- W4TiC5 (P-6m2): rVV10 (remark: doubtful: it includes the strain energy of another functional's geometry) formation energy -0.13 eV/atom
- Cd2Ga2O5 (R3m): SevenNet-l3i5 (machine-learned potential) formation energy -1.35 eV/atom